low-density amorphous InGaZnO₄ (4.75 g/cm³), O atom (neighbours Ga at 1.77 Å (which has 4 O), Zn at 2.03 Å (4 O), In at 2.14 Å (5 O)), defect-free, quenched sample 3 by r²SCAN (remark: not checked against measurements; a learned potential made the glass) → initial-state O 1s binding-energy shift (relative to its element's mean in the defect-free film) -0.14 eV
indium zinc oxide (amorphous, 1 In per 5 Zn), O atom (bonded to 4 Zn; 3.60 Å from the defect) at an O vacancy holding two H (charge +2; as one H on metal and a hydroxyl; the missing O was bonded to 1 In and 3 Zn; nearest metals Zn at 1.9 Å, Zn at 2.2 Å, In at 2.3 Å, Zn at 2.8 Å and Zn at 3.1 Å) by r²SCAN (remark: not checked against measurements; a learned potential made the glass; without the cell's charged background, about 0.2 eV higher per unit of positive charge; with the core hole its sign may differ) → initial-state O 1s binding-energy shift (relative to its element's mean in the defect-free film) 0.15 eV, initial-state O 1s binding-energy shift (relative to the same atom without the defect) 0.14 eV
a-InGaZnO (In:Ga:Zn = 2:1:1), O atom (bonded to 1 In, 1 Ga and 1 Zn; 3.34 Å from the defect) at interstitial H (charge +1; as a hydroxyl; nearest metals Zn at 2.3 Å, Ga at 2.4 Å, Zn at 2.9 Å, Zn at 3.0 Å and In at 3.0 Å) by r²SCAN (remark: not checked against measurements; a learned potential made the glass; the structure isn't a minimum in HSE06; without the cell's charged background, about 0.2 eV higher per unit of positive charge; with the core hole its sign may differ) → initial-state O 1s binding-energy shift (relative to its element's mean in the defect-free film) -0.19 eV, initial-state O 1s binding-energy shift (relative to the same atom without the defect) 0.09 eV
a-InGaZnO (In:Ga:Zn = 5:1:3), O atom (bonded to 1 In, 1 Ga and 1 Zn; 3.92 Å from the defect) at interstitial H (charge +1; as a hydroxyl; nearest metals Ga at 2.4 Å, Zn at 2.5 Å, Zn at 2.6 Å, Zn at 3.1 Å and Ga at 3.2 Å) by r²SCAN (remark: not checked against measurements; a learned potential made the glass; includes a lasting rearrangement of the glass; without the cell's charged background, about 0.2 eV higher per unit of positive charge; with the core hole its sign may differ) → initial-state O 1s binding-energy shift (relative to its element's mean in the defect-free film) -0.12 eV, initial-state O 1s binding-energy shift (relative to the same atom without the defect) 0.01 eV
gallium zinc oxide (amorphous, 1 Ga per 1 Zn), O atom (bonded to 2 Ga and 1 Zn; 2.49 Å from the defect) at interstitial H (charge -1; as H on metal; nearest metals Zn at 1.6 Å, Ga at 2.2 Å, Ga at 2.4 Å, Ga at 2.9 Å and Ga at 3.0 Å) by r²SCAN (remark: not checked against measurements; a learned potential made the glass; usually not the lowest form at this charge; without the cell's charged background, about 0.2 eV higher per unit of positive charge; with the core hole its sign may differ) → initial-state O 1s binding-energy shift (relative to its element's mean in the defect-free film) -0.31 eV, initial-state O 1s binding-energy shift (relative to the same atom without the defect) -0.07 eV
amorphous In2O3, O atom (bonded to 4 In; 3.54 Å from the defect) at an O vacancy holding one H (charge +1; as H on metal; the missing O was bonded to 4 In; nearest metals In at 1.8 Å, In at 2.6 Å, In at 2.6 Å, In at 3.6 Å and In at 3.6 Å) by r²SCAN (remark: not checked against measurements; a learned potential made the glass; includes a lasting rearrangement of the glass; without the cell's charged background, about 0.2 eV higher per unit of positive charge; with the core hole its sign may differ) → initial-state O 1s binding-energy shift (relative to its element's mean in the defect-free film) -0.07 eV, initial-state O 1s binding-energy shift (relative to the same atom without the defect) 0.13 eV
a-InGaZnO (In:Ga:Zn = 1:3:2), O atom (bonded to 2 Ga and 2 Zn; 3.83 Å from the defect) at an O vacancy (charge +2; the missing O was bonded to 2 In, 1 Ga and 1 Zn; nearest metals In at 2.1 Å, Ga at 2.2 Å, Zn at 2.5 Å, Zn at 3.6 Å and In at 3.6 Å) by r²SCAN (remark: not checked against measurements; a learned potential made the glass; without the cell's charged background, about 0.2 eV higher per unit of positive charge; with the core hole its sign may differ) → initial-state O 1s binding-energy shift (relative to its element's mean in the defect-free film) 0.55 eV, initial-state O 1s binding-energy shift (relative to the same atom without the defect) 0.27 eV
indium zinc oxide (amorphous, 1 In per 1 Zn), O atom (bonded to 4 In; 2.35 Å from the defect) at an O vacancy (charge 0; the missing O was bonded to 4 In; nearest metals In at 1.9 Å, In at 2.1 Å, In at 2.2 Å, In at 2.4 Å and Zn at 3.5 Å) by r²SCAN (remark: not checked against measurements; a learned potential made the glass; it may ionize in a larger cell; with the core hole its sign may differ) → initial-state O 1s binding-energy shift (relative to its element's mean in the defect-free film) 0.37 eV, initial-state O 1s binding-energy shift (relative to the same atom without the defect) 0.22 eV
a-InGaZnO (In:Ga:Zn = 1:1:2), O atom (bonded to 1 In, 1 Ga and 1 Zn; 2.81 Å from the defect) at an O vacancy (charge 0; the missing O was bonded to 1 In, 1 Ga and 2 Zn; nearest metals Zn at 1.8 Å, Ga at 2.1 Å, In at 2.5 Å, Zn at 2.6 Å and Zn at 2.9 Å) by r²SCAN (remark: not checked against measurements; a learned potential made the glass; with the core hole its sign may differ) → initial-state O 1s binding-energy shift (relative to its element's mean in the defect-free film) -0.50 eV, initial-state O 1s binding-energy shift (relative to the same atom without the defect) 0.07 eV
a-InGaZnO (In:Ga:Zn = 2:2:1), O atom (of a hydroxyl; neighbours In at 2.08 Å (which has 5 O), In at 2.13 Å (6 O); H at 0.991 Å; 0.99 Å from the defect) at interstitial H (charge -1; as a hydroxyl; nearest metals Ga at 2.4 Å, In at 2.6 Å, In at 2.6 Å, In at 2.6 Å and In at 2.9 Å) by r²SCAN (remark: not checked against measurements; a learned potential made the glass; it may ionize in a larger cell; metals trap two of the electrons, and in HSE06 such forms are almost never as stable as charge +1; without the cell's charged background, about 0.2 eV higher per unit of positive charge; with the core hole its sign may differ) → initial-state O 1s binding-energy shift (relative to its element's mean in the defect-free film) -0.01 eV, initial-state O 1s binding-energy shift (relative to the same atom without the defect) 0.45 eV
a-InGaZnO (In:Ga:Zn = 5:1:6), O atom (bonded to 2 In and 2 Zn; 3.18 Å from the defect) at an O vacancy holding one H (charge +1; as H on metal; the missing O was bonded to 1 In, 1 Ga and 2 Zn; nearest metals Zn at 1.9 Å, In at 2.0 Å, Ga at 2.9 Å, Zn at 3.5 Å and Zn at 3.6 Å) by r²SCAN (remark: not checked against measurements; a learned potential made the glass; includes a lasting rearrangement of the glass; without the cell's charged background, about 0.2 eV higher per unit of positive charge; with the core hole its sign may differ) → initial-state O 1s binding-energy shift (relative to its element's mean in the defect-free film) -0.04 eV, initial-state O 1s binding-energy shift (relative to the same atom without the defect) 0.01 eV
amorphous In-Ga-Zn oxide (In:Ga:Zn = 4:2:3), O atom (of a hydroxyl; neighbours Zn at 1.93 Å (which has 4 O), Zn at 2.20 Å (4 O), In at 2.37 Å (3 O); H at 0.994 Å; 0.99 Å from the defect) at interstitial H (charge -1; as a hydroxyl; nearest metals Zn at 2.5 Å, Zn at 2.5 Å, In at 2.6 Å, In at 2.9 Å and In at 3.0 Å) by r²SCAN (remark: not checked against measurements; a learned potential made the glass; it may ionize in a larger cell; metals trap two of the electrons, and in HSE06 such forms are almost never as stable as charge +1; without the cell's charged background, about 0.2 eV higher per unit of positive charge; with the core hole its sign may differ) → initial-state O 1s binding-energy shift (relative to its element's mean in the defect-free film) 0.75 eV, initial-state O 1s binding-energy shift (relative to the same atom without the defect) 1.25 eV
amorphous Ga₂O₃, O atom (bonded to 3 Ga; 2.73 Å from the defect) at an O vacancy (charge +2; the missing O was bonded to 3 Ga; nearest metals Ga at 1.9 Å, Ga at 2.0 Å, Ga at 2.1 Å, Ga at 2.7 Å and Ga at 2.9 Å) by r²SCAN (remark: not checked against measurements; a learned potential made the glass; without the cell's charged background, about 0.2 eV higher per unit of positive charge; with the core hole its sign may differ) → initial-state O 1s binding-energy shift (relative to its element's mean in the defect-free film) 0.78 eV, initial-state O 1s binding-energy shift (relative to the same atom without the defect) 0.03 eV
gallium zinc oxide (amorphous, 1 Ga per 5 Zn), O atom (neighbours Zn at 1.91 Å (which has 4 O), Ga at 1.94 Å (4 O), Zn at 1.95 Å (4 O), Zn at 2.00 Å (3 O); 2.83 Å from the defect) at an O vacancy holding one H (charge +1; as H on metal; the missing O was bonded to 4 Zn; nearest metals Zn at 1.8 Å, Zn at 1.9 Å, Zn at 1.9 Å, Zn at 2.7 Å and Ga at 3.8 Å) by r²SCAN (remark: not checked against measurements; a learned potential made the glass; without the cell's charged background, about 0.2 eV higher per unit of positive charge; with the core hole its sign may differ) → initial-state O 1s binding-energy shift (relative to its element's mean in the defect-free film) 0.74 eV, initial-state O 1s binding-energy shift (relative to the same atom without the defect) 0.57 eV
indium gallium oxide (amorphous, 1 In per 2 Ga), O atom (bonded to 3 Ga; 2.69 Å from the defect) at an O vacancy holding one H (charge +1; as H on metal; the missing O was bonded to 2 In and 1 Ga; nearest metals Ga at 1.9 Å, In at 2.2 Å, In at 2.4 Å, Ga at 3.0 Å and Ga at 3.4 Å) by r²SCAN (remark: not checked against measurements; a learned potential made the glass; without the cell's charged background, about 0.2 eV higher per unit of positive charge; with the core hole its sign may differ) → initial-state O 1s binding-energy shift (relative to its element's mean in the defect-free film) 0.88 eV, initial-state O 1s binding-energy shift (relative to the same atom without the defect) 0.26 eV